At the r²SCAN+rVV10 level, Ca2ZrO4 in Pbam shows a bulk modulus K of 137 GPa.